Simulation summary

Within DFT-r2SCAN, Y₆Ir₃CoNi₂Zn₃ (space group Imm2) is found to have a mean distance from Ni to its 10 nearest neighbours of 2.833 Å.

Within DFT-r2SCAN, platinum cobalt nickel germanide (PtCo₂NiGe₄) (space group Pm) is found to have a mean distance from Ni to its 10 nearest neighbours of 2.572 Å and a mean distance from Co to its 10 nearest neighbours of 2.599 Å.

Within DFT-r2SCAN, yttrium nickel palladium silicide (Y₄Ni₃PdSi₂) (space group Cm) is found to have a mean distance from Ni to its 10 nearest neighbours of 2.763 Å and a mean distance from Pd to its 10 nearest neighbours of 2.815 Å.